Computed values

## otherwise H-terminated Si(110), reaction Si2Cl6(g) → Si2Cl5* + Cl* (dissociative adsorption) at two bonded surface atoms (bare Si and bare Si), 1.25 nm² cell
transition-state theory on rev-vdW-DF2//r²SCAN+rVV10 results
remark: r2SCAN+rVV10 missed its lab check on barriers
decadic logarithm of the rate of passage over the barrier (s⁻¹ per empty site) starting from gas at 1 Torr and 400 °C: 1.0
decadic logarithm of the rate of passage over the barrier (s⁻¹ per empty site) starting from gas at 1 Torr and 600 °C: 0.8
decadic logarithm of the rate of passage over the barrier (s⁻¹ per empty site) starting from gas at 1 Torr and 800 °C: 0.8
decadic logarithm of the rate of passage over the barrier (s⁻¹ per empty site) starting from gas at 1 Torr and 1000 °C: 0.8
lg(k/s⁻¹) for passage over the barrier from the adsorbed state at 400 °C: 10.0
lg(k/s⁻¹) for passage over the barrier from the adsorbed state at 600 °C: 10.4

## amorphous SiO2 with 4.1 OH per nm², etch step (*O)2SiF2 + FNO(g) → (*O)SiF3 + *ONO (FNO breaking the Si-O back bond; once the site has reacted with 1 HF), at the Si that starts bonded to F at 1.57, F at 1.58, O at 1.60 and O at 1.61 Å, whose 1.61 Å bond breaks, 1.45 nm² cell
transition-state theory on HSE06-D3(BJ)//r²SCAN+rVV10 results
remark: r2SCAN+rVV10 missed its lab check on barriers; a lower path may exist; one patch of a glass that a learned potential made; one site of one small amorphous model; the surface is metastable, as it has a lower form
log base 10 of the number of barrier crossings per second per open site from the gas at 25 °C and 1 Torr: -2.3
log base 10 of the number of barrier crossings per second per open site from the gas at 250 °C and 1 Torr: -0.7
log base 10 of the number of barrier crossings per second per open site from the gas at 600 °C and 1 Torr: 0.3
log10 of the rate constant in s⁻¹ for passage from the adsorbed state through the TS at 25 °C: 1.6
log10 of the rate constant in s⁻¹ for passage from the adsorbed state through the TS at 250 °C: 5.8
log10 of the rate constant in s⁻¹ for passage from the adsorbed state through the TS at 600 °C: 8.0

## β-Si3N4(0001) with NH2 and NH coverages of 6.0 and 6.0 nm⁻², etch step (*N)2(*NH)SiH + HF(g) → (*N)2SiHF···*NH2 (HF adding across the Si-N back bond (to *NH)), 1.50 nm² cell
transition-state theory on RPBE//r²SCAN+rVV10 results
remark: r2SCAN+rVV10 missed its lab check on barriers; a higher saddle may lie on the way
log base 10 of the number of barrier crossings per second per open site from the gas at 250 °C and 1 Torr: -5.6
log base 10 of the number of barrier crossings per second per open site from the gas at 600 °C and 1 Torr: -2.4
log10 of the rate constant in s⁻¹ for passage from the adsorbed state through the TS at 25 °C: -9.4
log10 of the rate constant in s⁻¹ for passage from the adsorbed state through the TS at 250 °C: 0.0
log10 of the rate constant in s⁻¹ for passage from the adsorbed state through the TS at 600 °C: 4.9

## otherwise H-covered Si(110), reaction SiH2Cl2(g) → SiHCl2* + H* (dissociative adsorption; SiHCl2 goes to the Ge atom and H to the Si atom) at two bonded surface atoms (bare Si and bare Ge), 1.25 nm² cell
transition-state theory on RPBE//r²SCAN+rVV10 results
remark: r2SCAN+rVV10 missed its lab check on barriers
decadic logarithm of the rate per available site in 1/s, from the gas phase over the barrier, at 1 Torr and 400 °C: -5.2
decadic logarithm of the rate per available site in 1/s, from the gas phase over the barrier, at 1 Torr and 600 °C: -3.7
decadic logarithm of the rate per available site in 1/s, from the gas phase over the barrier, at 1 Torr and 800 °C: -2.8
decadic logarithm of the rate per available site in 1/s, from the gas phase over the barrier, at 1 Torr and 1000 °C: -2.1

## stepped H-terminated 4H-SiC(000-1) surface with bilayer-high steps, reaction SiHCl(g) + H* → SiH2Cl* (insertion in a surface bond) at a surface Si atom at a step's edge, 2.62 nm² cell
transition-state theory on rev-vdW-DF2//r²SCAN+rVV10 results
remark: not checked against measurements
decadic logarithm of the rate per available site in 1/s, from the gas phase over the barrier, at 1 Torr and 1100 °C: 2.8
decadic logarithm of the rate per available site in 1/s, from the gas phase over the barrier, at 1 Torr and 1350 °C: 2.7
decadic logarithm of the rate per available site in 1/s, from the gas phase over the barrier, at 1 Torr and 1600 °C: 2.7
common logarithm of the rate constant in s⁻¹ for the adsorbed reactant to cross the barrier at 1100 °C: 10.5
common logarithm of the rate constant in s⁻¹ for the adsorbed reactant to cross the barrier at 1350 °C: 10.8
common logarithm of the rate constant in s⁻¹ for the adsorbed reactant to cross the barrier at 1600 °C: 11.0

## H-terminated Ge(110) (one H per surface Ge atom), etch step (*Ge)(*GeH)2GeH + HBr(g) → (*Ge)(*GeH)2GeBr + H2(g) (HBr replacing H), 1.36 nm² cell
transition-state theory on HSE06-D3(BJ)//r²SCAN+rVV10 results
remark: r2SCAN+rVV10 missed its lab check on barriers
log base 10 of the number of barrier crossings per second per open site from the gas at 25 °C and 1 Torr: -13.6
log base 10 of the number of barrier crossings per second per open site from the gas at 250 °C and 1 Torr: -6.3
log base 10 of the number of barrier crossings per second per open site from the gas at 600 °C and 1 Torr: -2.3
log10 of the rate constant in s⁻¹ for passage from the adsorbed state through the TS at 25 °C: -7.4
log10 of the rate constant in s⁻¹ for passage from the adsorbed state through the TS at 250 °C: 1.2

## clean GaN(000-1)-(2×2) surface with Ga adatoms, reaction H2(g) → H* + H* (dissociative adsorption; H goes to the N rest atom and H to the Ga adatom) at an adatom and the nearest rest atom (bare Ga and bare N), 1.05 nm² cell
transition-state theory on RPBE//r²SCAN+rVV10 results
remark: r2SCAN+rVV10 missed its lab check on barriers
decadic logarithm of the rate per available site in 1/s, from the gas phase over the barrier, at 1 Torr and 700 °C: 1.4
decadic logarithm of the rate per available site in 1/s, from the gas phase over the barrier, at 1 Torr and 900 °C: 1.8
decadic logarithm of the rate per available site in 1/s, from the gas phase over the barrier, at 1 Torr and 1100 °C: 2.1

## clean Si(001)-(2×1) with a single substitutional P in the top layer, at the nearest equivalent site not directly bonded to the reaction site, reaction GeH4(g) → GeH3* + H* (dissociative adsorption) at the two atoms of one dimer (bare Si and bare Si), 2.36 nm² cell
transition-state theory on HSE06-D3(BJ)//r²SCAN+rVV10 results
remark: r2SCAN+rVV10 missed its lab check on barriers
decadic logarithm of the rate per available site in 1/s, from the gas phase over the barrier, at 1 Torr and 400 °C: 3.7
decadic logarithm of the rate per available site in 1/s, from the gas phase over the barrier, at 1 Torr and 600 °C: 3.6
decadic logarithm of the rate per available site in 1/s, from the gas phase over the barrier, at 1 Torr and 800 °C: 3.5
decadic logarithm of the rate per available site in 1/s, from the gas phase over the barrier, at 1 Torr and 1000 °C: 3.5
common logarithm of the rate constant in s⁻¹ for the adsorbed reactant to cross the barrier at 400 °C: 10.0
common logarithm of the rate constant in s⁻¹ for the adsorbed reactant to cross the barrier at 600 °C: 10.5

## HfF4 (100), ligand transfer F* + B(CH3)3 → CH3* + BF(CH3)2, which hands CH3 to a top Hf atom (originally bonded to 6 F), 1.52 nm² cell
transition-state theory on rev-vdW-DF2//r²SCAN+rVV10 results
remark: r2SCAN+rVV10 missed its lab check on barriers; the products lie above the transition state
log10 of the rate in s⁻¹ at which a free site reacts over the barrier with the gas at 1 Torr, 150 °C: -5.1
log10 of the rate in s⁻¹ at which a free site reacts over the barrier with the gas at 1 Torr, 250 °C: -4.2
log10 of the rate in s⁻¹ at which a free site reacts over the barrier with the gas at 1 Torr, 350 °C: -3.7
lg(k/s⁻¹) at 150 °C, reactant already adsorbed: 4.6
lg(k/s⁻¹) at 250 °C, reactant already adsorbed: 5.7
lg(k/s⁻¹) at 350 °C, reactant already adsorbed: 6.5

## TiN(111), with a full layer of NH in the places of the next N, reaction N-TiCl3* + NH3 → N-TiCl2(NH2)* + HCl (co-reactant's ligand exchange; following N-H* + TiCl4 → N-TiCl3* + HCl; the grafted Ti is bonded to one N and two NH of the surface), 0.93 nm² cell
transition-state theory on r²SCAN+rVV10 results
remark: this method missed its lab check on barriers; a lower path may exist; the products lie above the transition state
decadic logarithm of the rate per available site in 1/s, from the gas phase over the barrier, at 1 Torr and 100 °C: -8.3
decadic logarithm of the rate per available site in 1/s, from the gas phase over the barrier, at 1 Torr and 200 °C: -5.9
decadic logarithm of the rate per available site in 1/s, from the gas phase over the barrier, at 1 Torr and 300 °C: -4.3
decadic logarithm of the rate per available site in 1/s, from the gas phase over the barrier, at 1 Torr and 400 °C: -3.1
common logarithm of the rate constant in s⁻¹ for the adsorbed reactant to cross the barrier at 100 °C: -6.9
common logarithm of the rate constant in s⁻¹ for the adsorbed reactant to cross the barrier at 200 °C: -2.7